[PBEsol on HSE06 geometries] corundum (aluminum(III) oxide), carbon-on-oxygen substitution next to an yttrium-on-aluminum substitution (C_O–Y_Al), charge +1, spin 1/2, about C1 symmetry, nucleus: Al with 5 O at 1.86 to 1.99 Å and 1 C at 2.10 Å, 2.1 Å from the atom with the most spin (remark: a lower, rearranged state exists): ²⁷Al C_Q = -3.63 MHz, net spin within the atom's Voronoi cell = 0.031 electrons
[HSE06 hybrid DFT] wurtzite aluminium nitride (space group #186), boron-on-aluminum substitution next to an aluminum-site vacancy (B_Al–V_Al), charge -1, spin 1, about C1 symmetry, nucleus: Al with 4 N at 1.87 to 1.95 Å, 1.95 Å from the atom with the most spin (remark: the sign means little, as η is near 1): ²⁷Al C_Q = 5.93 MHz, EFG asymmetry parameter η = 0.93